Computed values

HSE06 run on Cd4Hg3S6Se [R3m] finished: mass per unit volume = 5.980 g/cm³, mean NN distance = 2.564 angstrom, cell parameter a = 4.202 angstrom, c-axis length = 72.06 angstrom, mean distance between the mercury site and the 4 closest atoms = 2.578 angstrom
rMS-RPBEl run on NbCoCu4 [F-43m] finished: calculated bandgap = 0.00 eV
PBEsol run on In13C2 [R-3m] finished: E_f = 0.44 eV/atom
PBEsol run on AuIn3Sb2Te2 [P-4m2] finished: V/N = 33.7 A^3/atom
BEEF-vdW run on RuGe4 [P3121] finished: E_f = -0.02 eV/atom
LAK run on In2BP2As [Cm] finished: calculated Eg^dir = 0.721 eV
SevenNet-l3i5 (machine-learned potential) run on Mg3Y2CuAu [C2], C2 atomic arrangement finished: V/N = 23.6 A^3/atom
PET-OMat-S (machine-learned potential) run on CoCuAl [P3m1] finished: frequency of the lowest Γ-point optical mode (negative values denote imaginary frequencies) = 69.99 cm^-1